| formula | space group | theory | remark | alloy formation enthalpy from the Cm parent compounds GaAlO₃ and InAlO₃ [meV per atom] |
|---|---|---|---|---|
| monoclinic InGaAl₂O₆ | #8 | SevenNet-l3i5 (machine-learned potential) | doubtful: the cell and its end members may not have kept one structure | -35.46 |